According to PBEsol, HgZnSe2 in I-42d (remark: without LO-TO splitting) has a highest Γ-point phonon frequency of 218 cm^-1. According to PBEsol, PRu2SiSr in I4mm, tetragonal (remark: without LO-TO splitting) has a highest Γ-point phonon frequency of 387 cm^-1. According to PET-OMat-S (machine-learned potential), TiTaGe in I4/mmm (remark: without LO-TO splitting) has a highest Γ-point phonon frequency of 250 cm^-1. At the PET-OMAD-S (machine-learned potential) level, C4MoTi2Zr in R3m, rhombohedral (remark: without LO-TO splitting) shows a highest Γ-point phonon frequency of 694 cm^-1. According to PBEsol, AlCuNi in Cmcm, orthorhombic (remark: without LO-TO splitting) has a highest Γ-point phonon frequency of 343 cm^-1. At the PBEsol level, Cd2P2Ra in I4/mmm, tetragonal (remark: without LO-TO splitting) shows a highest Γ-point phonon frequency of 260 cm^-1. At the MACE-MPA-0 (machine-learned potential) level, Cu3PdPt2 in P4/mmm, tetragonal (remark: without LO-TO splitting) shows a highest Γ-point phonon frequency of 207 cm^-1. At the PBEsol level, C3Ta2V2 in C2/m, monoclinic (remark: without LO-TO splitting) shows a highest Γ-point phonon frequency of 741 cm^-1. At the PET-OMAD-S (machine-learned potential) level, Ba5Bi5Ga2 in C2/m, monoclinic (remark: without LO-TO splitting) shows a highest Γ-point phonon frequency of 165 cm^-1. At the PBEsol level, Sr2CaBN3 in P4/mmm (remark: without LO-TO splitting) shows a highest Γ-point phonon frequency of 1684 cm^-1. At the PET-OMAD-S (machine-learned potential) level, CaSeTeY in R3m, rhombohedral (remark: without LO-TO splitting) shows a highest Γ-point phonon frequency of 202 cm^-1. At the SevenNet-0 (machine-learned potential) level, CuFePd2 in P4/mmm, tetragonal (remark: doubtful: it relaxed to a cell whose proportions differ from the given one's by over 8%; without LO-TO splitting) shows a highest Γ-point phonon frequency of 210 cm^-1.